First-principles data

Compound & Symmetry & Case & Functional & Remark & Result \\
\hline
ScRu6P4 & P-6m2 & - & r2SCAN+SOC & - & near-Fermi-level density of states (DOS, window half-width ≈ 0.4 eV) 0.440 states/eV per atom \\
hexagonal BaFe$_2$Al$_9$ & P6/mmm, No. 191 & point defect Mn$_{Fe}$, 1/4 substitution & LAK & - & near-Fermi-level density of states (DOS, window half-width ≈ 0.4 eV) 0.347 states/eV per atom; spin polarisation of the electronic states near the Fermi level -41.09 %; net μ$_{spin}$ per cell 4.582 μ_B; maximum site-projected spin moment 2.624 μ_B \\
tetragonal SrMnP & P4/nmm, No. 129 & point defect Re$_{Mn}$, 1/8 substitution & GGA-PBEsol & - & near-Fermi-level density of states (DOS, window half-width ≈ 0.4 eV) 0.679 states/eV per atom; spin polarisation of the electronic states near the Fermi level -24.51 %; maximum site-projected spin moment 1.756 μ_B \\
rhombohedral TlYbS$_2$ & R$\bar{3}$m, No. 166 & point defect H$_{i}$ (q = 0), supercell of 28 atoms & TM & - & near-Fermi-level density of states (DOS, window half-width ≈ 0.4 eV) 0.361 states/eV per atom \\
La6IrP2Se3 & P-1 & Te substituting for Se (site 2 of 2), 1 in 9 & r2SCAN+SOC & - & near-Fermi-level density of states (DOS, window half-width ≈ 0.4 eV) 0.521 states/eV per atom \\
tetragonal Zr$_3$In & I4/mmm, No. 139 & - & SG4 & - & near-Fermi-level density of states (DOS, window half-width ≈ 0.4 eV) 0.976 states/eV per atom \\
In8N5As3 & P3m1 & neutral In vacancy (site 4 of 8), 48-atom cell & PBEsol+D3(BJ) & - & near-Fermi-level density of states (DOS, window half-width ≈ 0.4 eV) 0.138 states/eV per atom \\
monoclinic CaY$_2$HfP$_4$ & P2/m, No. 10 & point defect Nb$_{Hf}$, 1/4 substitution & HSE06 hybrid DFT & - & near-Fermi-level density of states (DOS, window half-width ≈ 0.4 eV) 0.124 states/eV per atom \\
rhombohedral Ca$_2$MgZn$_3$ & R$\bar{3}$m, No. 166 & - & HSE12s & - & near-Fermi-level density of states (DOS, window half-width ≈ 0.4 eV) 0.506 states/eV per atom \\
tetragonal Y$_5$LuRu$_4$Ni$_2$ & I4/mmm, No. 139 & - & HISS & - & near-Fermi-level density of states (DOS, window half-width ≈ 0.4 eV) 0.356 states/eV per atom; mixing energy relative to Y$_3$Ru$_2$Ni and Lu$_3$Ru$_2$Ni in the P4/mmm structure 1.007 meV per atom \\
cubic W$_3$Ni$_2$N & P4$_1$32, No. 213 & point defect P$_{N}$, 1/4 substitution & r2SCAN+rVV10 & - & near-Fermi-level density of states (DOS, window half-width ≈ 0.4 eV) 0.578 states/eV per atom \\
monoclinic Nb$_2$Mo$_4$IrAl & Pm, No. 6 & - & HSE03 & - & near-Fermi-level density of states (DOS, window half-width ≈ 0.4 eV) 0.853 states/eV per atom \\
monoclinic Ca$_3$YNi$_8$ & Cm, No. 8 & point defect Y$_{Ca}$ (q = 0) (next to 3 Ca, 12 Ni and 1 Y), supercell of 36 atoms & HSEsol & - & near-Fermi-level density of states (DOS, window half-width ≈ 0.4 eV) 0.532 states/eV per atom \\
monoclinic Mg$_2$HfGa$_5$ & C2/m, No. 12 & - & GGA-PBEsol & doubtful & near-Fermi-level density of states (DOS, window half-width ≈ 0.4 eV) 0.371 states/eV per atom \\
MnFe2Pt2Ni & P2/m & Ag substituting for Pt, 1 in 16 & r2SCAN meta-GGA & - & near-Fermi-level density of states (DOS, window half-width ≈ 0.4 eV) 0.664 states/eV per atom; net μ$_{spin}$ per cell 0.000 μ_B; maximum site-projected spin moment 4.105 μ_B \\
hexagonal Zr$_5$Si$_3$N & P6$_3$/mcm, No. 193 & point defect Ge$_{Si}$, 1/12 substitution & r2SCAN+SOC & - & near-Fermi-level density of states (DOS, window half-width ≈ 0.4 eV) 0.412 states/eV per atom \\
tetragonal MgScRhPt & P$\bar{4}$2m, No. 111 & - & AM05 & - & near-Fermi-level density of states (DOS, window half-width ≈ 0.4 eV) 0.369 states/eV per atom \\
RuPt4Pd & P4/mmm & neutral Pd vacancy, 54-atom cell & HSE12 & - & near-Fermi-level density of states (DOS, window half-width ≈ 0.4 eV) 0.803 states/eV per atom \\
tetragonal LaRuPdSi$_2$ & I$\bar{4}$m2, No. 119 & point defect Ba$_{La}$, 1/9 substitution & r2SCAN+rVV10+SOC & - & near-Fermi-level density of states (DOS, window half-width ≈ 0.4 eV) 0.515 states/eV per atom \\
ScAu4 & C2/m & - & HSE06 hybrid DFT & doubtful: the average over energy may be far from the value at the Fermi level itself, and can even change the other way & near-Fermi-level density of states (DOS, window half-width ≈ 0.4 eV) 0.231 states/eV per atom \\
Nb$_2$GaC MAX phase & P6$_3$/mmc, No. 194 & point defect Au$_{Nb}$, 25% Au substitution & r2SCAN meta-GGA & - & near-Fermi-level density of states (DOS, window half-width ≈ 0.4 eV) 0.426 states/eV per atom \\
tetragonal Pt$_{12}$Pd$_3$Ga & P4/mmm, No. 123 & point defect Pd$_{Pt}$ (q = 0) (site 4 of 5), supercell of 32 atoms & r2SCAN+SOC & - & near-Fermi-level density of states (DOS, window half-width ≈ 0.4 eV) 1.142 states/eV per atom \\
hexagonal MgCu$_2$In & P6$_3$/mmc, No. 194 & point defect Ag$_{Cu}$, 1/12 substitution & SG4 & - & near-Fermi-level density of states (DOS, window half-width ≈ 0.4 eV) 0.286 states/eV per atom \\
orthorhombic Ni$_4$Zn$_3$Ge & Fmmm, No. 69 & - & r2SCAN meta-GGA & - & near-Fermi-level density of states (DOS, window half-width ≈ 0.4 eV) 0.459 states/eV per atom \\
tetragonal Sr$_2$YRh$_4$Sb$_3$ & P$\bar{4}$m2, No. 115 & - & HSE06 hybrid DFT & - & near-Fermi-level density of states (DOS, window half-width ≈ 0.4 eV) 0.474 states/eV per atom \\
monoclinic Be$_2$Cd$_2$SnPb$_3$As$_8$ & C2, No. 5 & - & r2SCAN meta-GGA & - & near-Fermi-level density of states (DOS, window half-width ≈ 0.4 eV) 0.101 states/eV per atom; mixing energy relative to BeCdSn$_2$As$_4$ and BeCdPb$_2$As$_4$ in the I$\bar{4}$ structure -1.904 meV per atom \\
ScSbSeTe2 & C2/m & neutral Se vacancy (next to 6 Sc), 30-atom cell & r2SCAN meta-GGA & - & near-Fermi-level density of states (DOS, window half-width ≈ 0.4 eV) 0.242 states/eV per atom \\
orthorhombic HfWSi & Pnma, No. 62 & point defect Au$_{Hf}$, 1/8 substitution & HISS & - & near-Fermi-level density of states (DOS, window half-width ≈ 0.4 eV) 0.240 states/eV per atom \\
V8Sn & I4/mmm & - & MS0 & - & near-Fermi-level density of states (DOS, window half-width ≈ 0.4 eV) 1.187 states/eV per atom \\
V5S4 & I4/m & Br substituting for S, 1 in 12 & DFT-LDA & - & near-Fermi-level density of states (DOS, window half-width ≈ 0.4 eV) 0.695 states/eV per atom \\
tetragonal Mg$_3$IrAu$_2$ & P4/mmm, No. 123 & - & r2SCAN meta-GGA & - & near-Fermi-level density of states (DOS, window half-width ≈ 0.4 eV) 0.281 states/eV per atom \\
cubic Ba$_2$SrCa & F$\bar{4}$3m, No. 216 & point defect Cd$_{Ca}$, 1/8 substitution & r2SCAN+SOC & - & near-Fermi-level density of states (DOS, window half-width ≈ 0.4 eV) 1.375 states/eV per atom \\